DFT results

compound; system; theory; remark; log10 of the rate constant from the adsorbed state in s⁻¹ at 250 °C
non-crystalline HfO2 with 6.7 surface OH groups per square nanometer; "reaction [C5H7O2]* + Hf(MeCp)2Me2 → Me* + [C5H7O2]Hf(MeCp)2Me* (Hf(MeCp)2Me2 = dimethylbis(methylcyclopentadienyl)hafnium) at a full inhibitor layer of acetylacetone (enol) (bound by Hacac + OH* → C5H7O2* + H2O; 3.3 per nm²), less one molecule per cell,, 1.19 nm² supercell, gas pressure 10 Pa"; transition-state theory on ωB97M-V//r²SCAN+rVV10; "not checked against measurements; an unconfirmed saddle; one patch of a glass that a learned potential made; with estimated vibrations"; -9.5